Computed values

Compound	Space group	Case	Functional	Result
WC-type tungsten mononitride	-	-	LAK	DOS near EF (about ±0.2 eV) 0.519 states/eV per atom; average band velocity magnitude at EF 7.038 10⁵ m/s
ZrCd3	I4/mmm	-	revTPSS	DOS near EF (about ±0.2 eV) 0.467 states/eV per atom
ordered W0.5Mo0.5N	P-3m1	-	revPBE	DOS near EF (about ±0.2 eV) 0.451 states/eV per atom; average band velocity magnitude at EF 7.231 10⁵ m/s
Mn6PtNiN2	P4/mmm	+2.4% (001) biaxial strain	DFT (LDA)	DOS near EF (about ±0.2 eV) 1.236 states/eV per atom; mean biaxial stress (tension positive) 16.08 GPa